## Ni3Sn-type Mg0.75Cd0.25
SCAN results
formation energy: -0.13 eV/atom
experimental value: formation enthalpy = -22 kJ/mol for Mg3Cd (D019)